Computed values

With the study of adsorption in HSE06+D4 (starting from r²SCAN's structures), we obtain for the (001) facet of Mg4Ta3Mo6Ga2C6 (#12) a HSE06-D4 E_ad of C of 3.89 eV, a HSE06-D4 E_ad of O of -0.87 eV and a difference in adsorption energies ΔE_ads(C) − ΔE_ads(O) from D4-corrected HSE06 of 4.76 eV.
Calculations on the (001) surface of Sc11Ni8Bi11 (C2) with the study of adsorption in HSE06+D4 (starting from r²SCAN+rVV10's structures) yield a HSE06-D4 E_ad of C of 2.67 eV.
With the study of adsorption in HSE06+D4 (starting from r²SCAN's structures), we obtain for the (0001) facet of Li8HfO6 (#148) a HSE06-D4 E_ad of C of 5.49 eV.
With the study of adsorption in HSE06+D4 (starting from r²SCAN+rVV10's structures), we obtain for the (100) facet of Ta2Ga5Al (#4) a HSE06-D4 E_ad of C of 2.70 eV.
With the study of adsorption in HSE06+D4 (starting from r²SCAN+rVV10's structures), we obtain for the (100) facet of Ru2GaAs (#4) a HSE06-D4 E_ad of C of 2.60 eV.
With the study of adsorption in HSE06+D4 (starting from r²SCAN's structures), we obtain for the (0001) facet of Mo2In2C (#194) a HSE06-D4 E_ad of C of 3.69 eV, a HSE06-D4 E_ad of O of 0.13 eV and a difference in adsorption energies ΔE_ads(C) − ΔE_ads(O) from D4-corrected HSE06 of 3.56 eV.
With the study of adsorption in HSE06+D4 (starting from r²SCAN's structures), we obtain for the (211) facet of RuIr2Sn7 (#139) a HSE06-D4 E_ad of C of 3.52 eV, an adsorption energy E_ads of CH3 calculated using HSE06 with the D4 dispersion correction of 0.42 eV and a ΔΔE_ads(C − CH3) with the D4-corrected HSE06 hybrid functional of 3.09 eV.
Calculations on the (001) facet of ZrNbGe (#129) with the study of adsorption in HSE06+D4 (starting from r²SCAN's structures) yield a HSE06-D4 E_ad of C of 2.03 eV.